[rev-vdW-DF2] reaction Ru(CH3)Cp(CO)2* + O* → Ru(cyclo[CCHCHCHCH])(CH3)(CO)2* + OH* on Ru(0001): C-H distance in the transition state (breaking bond) = 1.37 Å, H-O distance in the transition state (forming bond) = 1.26 Å, magnitude of the transition state's imaginary frequency (rigid slab) = 1256 cm-1, net Bader charge on the adsorbate in the transition state = -1.63 e, zero-point correction to the forward barrier = -0.15 eV
[r²SCAN+rVV10//rev-vdW-DF2] elementary step NbF₅(ads) + H(ads) → NbF₄(ads) + HF(ads) on the Si-terminated (101̄2) surface of NbSi₂ (remark: this method puts whole depositions too far uphill): reaction energy (each species adsorbed separately) = 1.03 eV
[r²SCAN + Boltzmann transport with a constant mean free path] BaNi₂Si₂ (Cmcm, orthorhombic), r2SCAN-relaxed structure, b < a < c (remark: this method missed its lab check; the mean Hall coefficient's sign depends on the scattering that is assumed; the bands' parts of the mean Hall coefficient nearly cancel, so unequal scattering could change even its sign): ordinary weak-field Hall coefficient at 295 K (negative if electron-like) (field along a) = -0.582 ×10⁻¹⁰ m³/C, ordinary weak-field Hall coefficient at 295 K (negative if electron-like) (field along b) = 4.74 ×10⁻¹⁰ m³/C, ordinary weak-field Hall coefficient at 295 K (negative if electron-like) (field along c) = -6.39 ×10⁻¹⁰ m³/C, ordinary weak-field Hall coefficient at 295 K (negative if electron-like) (averaged over directions) = -0.743 ×10⁻¹⁰ m³/C
[HSE06 on r²SCAN geometries] a-InGaZnO (In:Ga:Zn = 10:1:1), O atom (bonded to 3 In; 3.35 Å from the defect) at interstitial H (charge +1; as a hydroxyl; nearest metals In at 2.6 Å, In at 2.7 Å, In at 2.7 Å, Ga at 2.9 Å and In at 3.0 Å) (remark: such values missed their lab check; a learned potential made the glass): quadrupole coupling C_Q of ¹⁷O = 6.25 MHz
[r²SCAN+rVV10] isolated slab with 5 metal-atom layers built from bulk ferroelectric Pca21 Hf₀.₅Zr₀.₅O₂ in the (111) orientation, polar c axis, layer-by-layer Hf/Zr ordering, 5 adsorbed H₂O per face per 45 Å² surface unit cell (remark: not checked against measurements): mean bond length of OH bound to 2 cations (at the polarization's negative face) = 2.15 Å, mean Bader charge of OH bound to 2 cations (at the polarization's negative face) = -0.69 e, mean Bader charge of H2O bound to no cations (at the polarization's negative face) = 0.00 e, mean bond length of H2O bound to 1 cation (at the polarization's negative face) = 2.24 Å, mean Bader charge of H2O bound to 1 cation (at the polarization's negative face) = 0.01 e
[LAK on r²SCAN geometries] amorphous In-Ga-Zn oxide (In:Ga:Zn = 3:2:1), O atom (bonded to 2 Ga and 1 Zn at 1.79 to 2.06 Å), defect-free, quenched sample 2 (remark: such values missed their lab check; a learned potential made the glass): quadrupole coupling C_Q of ¹⁷O = 3.74 MHz
[DFT-PBEsol] MgAlSi (Pnma) (remark: not checked against measurements): ballistic conductance per area (across the (001) plane) = 0.597 ×10¹⁵ S/m², ballistic conductance per area (across the (100) plane) = 0.320 ×10¹⁵ S/m², ballistic conductance per area (across the (010) plane) = 0.697 ×10¹⁵ S/m², ballistic conductance per area (across the (110) plane) = 0.619 ×10¹⁵ S/m², ballistic conductance per area (across the (101) plane) = 0.449 ×10¹⁵ S/m², ballistic conductance per area (across the (011) plane) = 0.664 ×10¹⁵ S/m²
[DFT-r2SCAN] Σ13 (001) twist grain boundary in fcc Al (remark: not checked against measurements): work of separation to the crystal's plain, relaxed faces = 1.70 J/m², work of cleaving the perfect crystal on the boundary's planes = 2.18 J/m²
[r²SCAN molecular dynamics] amorphous SiO₂ slab bearing 1.4 free OH groups per square nanometer, one impact of a neutral 25 eV Ar atom, incident along the normal, aimed at a point 0.1 Å from the middle of the widest gap between the top atoms, on a line that passes 0.78 Å from O 3.4 Å below the top and 1.48 Å from Si 3.7 Å below the top, slab at 0 K, depths below the host's highest atom, negative above it (remark: the total energy wasn't well conserved; one trajectory, not a mean; a learned potential made the glass): kinetic energy of the slab (at 299.3 fs) = 8.19 eV
[DFT-r2SCAN] amorphous In-Ga oxide (In:Ga = 2:1), O atom (bonded to 5 In; 3.21 Å from the defect) at an O vacancy (charge 0; the missing O was bonded to 4 In; nearest metals In at 1.9 Å, In at 2.1 Å, In at 2.2 Å, In at 2.6 Å and In at 3.6 Å) (remark: not checked against measurements; a learned potential made the glass; it may ionize in a larger cell; with the core hole its sign may differ): initial-state O 1s binding-energy shift (relative to its element's mean in the defect-free film) = -0.04 eV, initial-state O 1s binding-energy shift (relative to the same atom without the defect) = -0.03 eV
[rev-vdW-DF2] DEZ adsorbed on the clean Pt(111) surface, coverage 0.94 per nm², reacted: split into ZnC2H5 (on Pt) and C2H5 (on Pt), 1 Zn-C bond opened (remark: the same calculation in r2SCAN+rVV10 missed its lab check): reactive adsorption energy from the gas (negative if exothermic) = -2.87 eV
[optB88-vdW//rev-vdW-DF2] reaction CO₂* → CO* + O* on Mo(110) precovered with 10.7 CO per nm², lateral cell area: 1.12 nm² (remark: the same calculation in rev-vdW-DF2 missed its lab check on clean surfaces' barriers; any barrier to entering the layer is left out; the saddle is mainly another motion than the bond's breaking): energy of the transition state relative to the gas-phase reactant = 0.38 eV
[DFT-r2SCAN] Pca2₁ HfO₂ with 3.12% Y on cation sites and 1.56% F on anion sites, stress-free, one Hf₃₁YO₆₃F SQS, homogeneous ferroelectric reversal, oxygen shifting across the cation planes via the Pbcm phase (remark: not checked against measurements): switching barrier = 177.5 meV per formula unit, energy of the reversed state relative to the start, with the dopants left in place = -0.1 meV per formula unit, spontaneous polarization (half the charge switched along c) = 68.3 μC/cm²
[HSE06 on r²SCAN geometries] a-InGaZnO (In:Ga:Zn = 1:3:6), O atom (neighbours Zn at 1.93 Å (which has 3 O), Zn at 1.97 Å (4 O), Zn at 2.02 Å (4 O), Zn at 2.16 Å (4 O); 5.0 Å from the defect) at an O vacancy holding one H (charge 0; as H on metal; the missing O was bonded to 1 Ga and 3 Zn; nearest metals Ga at 1.8 Å, Zn at 2.0 Å, Zn at 2.0 Å, Zn at 2.6 Å and In at 3.3 Å) (remark: not checked against measurements; a learned potential made the glass; this form is never the stable one in HSE06): isotropic ¹⁷O hyperfine coupling = -60.0 MHz, principal ¹⁷O hyperfine value (smallest in size) = -48.6 MHz, principal ¹⁷O hyperfine value (middle in size) = -48.7 MHz, principal ¹⁷O hyperfine value (largest in size) = -82.8 MHz
[HSE06 (relaxed in HSE06)] F dopant at the O site of amorphous In-Ga-O with cation ratio In:Ga = 1:2, at an O site with original bond lengths of 1.94 and 1.97 Å (Ga–O) and 2.19 Å (In–O) (remark: a learned potential made the glass; not checked against measurements; one site in one model): reaction energy of filling the O vacancy (negative if favourable) (from ½F2, charge 0 when empty and +1 when filled, Fermi level at the conduction band minimum) = -4.96 eV, reaction energy of filling the O vacancy (negative if favourable) (from ½F2, charge +2 when empty and +1 when filled, Fermi level at the conduction band minimum) = -4.27 eV
[HSE06 on r²SCAN geometries] InGaZnO₄ in the R3m structure with 11.1% Ti occupancy of the Ga positions (dopant density 1.4×10²¹ cm⁻³), Ga and Zn on separate crystal planes, periodically arranged neutral dopants, cell fixed to the undoped r2SCAN one, spin-orbit interaction omitted (remark: not checked against measurements): Fermi level above the conduction band edge (undoped host with as many electrons in rigid bands) = 1.329 eV, density of states at the Fermi level (undoped host with as many electrons in rigid bands) = 2e+21 per eV per cm³
[DFT-PBEsol] the Sc adatom on Sc/Si-terminated CrB-type ScSi(010), ideal cut, lowest-energy termination (remark: the same calculation in r2SCAN missed its lab check on pure metals' adatoms; uses lower magnetic states in which it wasn't relaxed): migration barrier (along [001]) = 0.28 eV, activation energy of diffusion, formation plus migration (along [001], stoichiometric crystal at 300 °C) = 3.15 eV, migration barrier (across [001]) = 0.59 eV, activation energy of diffusion, formation plus migration (across [001], stoichiometric crystal at 300 °C) = 3.45 eV
[binary-encounter-Bethe (BEB) theory on Hartree-Fock orbitals with an ωB97M-V threshold] gaseous InMeF2, name: difluoro(methyl)indium (remark: not checked against measurements): peak total electron-impact ionization cross section = 8.08 Å², electron energy at the peak of the ionization cross section = 104 eV
[HSE06 on r²SCAN geometries] amorphous oxide of In and Zn in the atomic ratio 2:1, Zn atom (bonded to 4 O; 3.89 Å from the defect) at interstitial H (charge +1; as a hydroxyl; nearest metals Zn at 2.7 Å, In at 2.7 Å, In at 2.9 Å, Zn at 3.0 Å and In at 3.2 Å) (remark: such values missed their lab check; a learned potential made the glass): quadrupole coupling C_Q of ⁶⁷Zn = -22.9 MHz
[transition-state theory on ωB97M(2)//PBE0-D3(BJ)] gas-phase reaction GaCl2(NEtMe) → GaCl2(NHMe) + C2H4 (remark: not checked against measurements): log10 of the high-pressure rate constant in s⁻¹ (200 °C) = -21.3, log10 of the high-pressure rate constant in s⁻¹ (300 °C) = -15.3, log10 of the high-pressure rate constant in s⁻¹ (400 °C) = -11.0
[r²SCAN+rVV10] hydroxylated MgO(111), with 13.1 bridging OH per nm², band of the O-H stretch of weakly hydrogen-bonded OH bonded to three Mg (3 modes per cell) at the reacting site after the step O-H* + HfCl4 → O-HfCl3* + HCl, A_cell = 0.9 nm² (remark: such values missed their lab check in r2SCAN+rVV10; the product may have lower forms): harmonic wavenumber (intensity-weighted mean) = 3716 cm-1, harmonic wavenumber with D in place of H = 2706 cm-1
[HISS] N vacancy near the interface of Si₃N₄ on polar Al₀.₂₅Ga₀.₇₅N surfaces, 1.2 Å into the amorphous Si3N4 from interface 1, the metal face, (0001), of Al0.25Ga0.75N against Si3N4, total charge +2, reaction: H in the N vacancy → the vacancy + H on a nearby anion (remark: one path at one site in one model; a higher saddle may be missing; more than one step, with one saddle converged; not checked against measurements): forward barrier = 2.63 eV
[DFT-r2SCAN] Rh at an Ru site in a-Ru₈₀P₂₀, site-averaged (remark: not checked against measurements; a learned potential made the glass): substitution energy (against bulk Rh and bulk Ru) = -0.20 eV
[r²SCAN+rVV10] K adatom on a free-standing 1T-ZrS₂ monolayer containing a single top-layer S vacancy, relaxed adsorption configuration, approached from below (remark: the spin state depends on the k-mesh): Hirshfeld moment of K = 0.00 μB, net spin moment = 1 μB
[r²SCAN+rVV10] gaseous propene, C atom (bonded to H and 2 C), isolated molecular species: bond length C-H = 1.09 Å, shortest bond length C-C = 1.33 Å, longest bond length C-C = 1.49 Å
[harmonic transition-state theory on RPBE//rev-vdW-DF2] elementary step MoF₂(ads) + H(ads) → MoF(ads) + HF(ads) on the Si-terminated (110) surface of Mo₃Si (remark: the saddle is only one stage's, and another may be higher; DFT didn't follow the whole path): log10 of the forward rate constant in s⁻¹ (200 °C, per site at unit coverages) = 2.1, log10 of the forward rate constant in s⁻¹ (300 °C, per site at unit coverages) = 4.1, log10 of the forward rate constant in s⁻¹ (400 °C, per site at unit coverages) = 5.4, log10 of the backward rate constant in s⁻¹ (300 °C, per site at unit coverages) = 6.5
[r²SCAN+rVV10 on rescaled r²SCAN geometries] TaN (P6̄2m, hexagonal), O bound to the Ta vacancy, energetically most favorable Ta site, O adjacent to 3 Ta and 6 N (remark: not checked against measurements): binding energy of interstitial O to the vacancy (positive if they attract, without zero-point energy) = 0.23 eV, binding energy of interstitial O to the vacancy (positive if they attract, with zero-point energy from r2SCAN) = 0.24 eV
[ωB97M-V/C-PCM//B3LYP-D4] oxidation of the Ge–Si bond in the SiGe cluster model Ge(SiH₃)(OH)₂-SiH₃ by HO₂⁻ in water, 3 additional explicit water molecules, 1 M etchant, stepwise oxidation, alternative to the lowest pathway found (remark: this method missed its lab check; ωB97M-V's barriers for Ge and SiGe are far above those from measured etch rates): Gibbs energy barrier at 25 °C (largest rise from the reactants or any minimum reached first) = 19.1 kJ/mol
[DFT-r2SCAN] 4H-SiC (P63mc) with Sb on 2.08% of the C sites (1.0×10²¹ cm⁻³), periodic array of neutral dopants, site beside 4 Si (hexagonal), at the undoped r2SCAN lattice, site symmetry 3m (remark: the same calculation in HSE06 missed its lab check; another form is close in energy, and other methods may prefer it): change from spin-orbit coupling in the optical effective mass (undoped host with as many electrons in rigid bands) = 0.0 %
[DFT-HSE06] CaF2 (Fm-3m), interstitial F, in its lowest form at each charge (remark: not checked against measurements): change in formation energy at a hydrostatic volume change of -1.5% (charge -1, Fermi level at the valence band top) = 76 meV, change in formation energy at a hydrostatic volume change of +1.5% (charge -1, Fermi level at the valence band top) = -74 meV, change in formation energy at -2% biaxial strain in the (001) plane in the most favourable orientation (charge -1, Fermi level at the valence band top) = 69 meV, change in formation energy at +2% biaxial strain in the (001) plane in the most favourable orientation (charge -1, Fermi level at the valence band top) = -269 meV, change in formation energy at -1% strain under uniaxial stress along [110] in the most favourable orientation (charge -1, Fermi level at the valence band top) = 13 meV, change in formation energy at +1% strain under uniaxial stress along [110] in the most favourable orientation (charge -1, Fermi level at the valence band top) = -33 meV
[r²SCAN with spin–orbit coupling + Boltzmann transport with a constant mean free path] alpha-Pt₂Si, DFT-r2SCAN optimised crystal structure (remark: the same calculation in r2SCAN missed its lab check; the mean Hall coefficient's sign depends on the scattering that is assumed; so anisotropic that a polycrystal's value can lie far from the mean): ordinary weak-field Hall coefficient at 295 K (negative if electron-like) (field along a) = -0.460 ×10⁻¹⁰ m³/C, ordinary weak-field Hall coefficient at 295 K (negative if electron-like) (field along c) = 1.55 ×10⁻¹⁰ m³/C, ordinary weak-field Hall coefficient at 295 K (negative if electron-like) (averaged over directions) = 0.211 ×10⁻¹⁰ m³/C
[PBEsol ΔSCF on HSE06 geometries] a-HfO₂/a-InGaZnO₄ stack, O atom (bonded to 3 Hf at 1.99 to 2.04 Å; 5.8 Å into the amorphous HfO2 from the interface) in a stack (remark: atoms' shifts narrowly missed their lab check; one small model of the interface; the band offset between the layers probably has the wrong sign): core-level O 1s binding-energy shift (relative to the mean line inside the amorphous InGaZnO4) = -0.43 eV, initial-state part of the O 1s shift (relative to the mean line inside the amorphous InGaZnO4) = -0.77 eV, final-state (screening) part of the O 1s shift (relative to the mean line inside the amorphous InGaZnO4) = 0.34 eV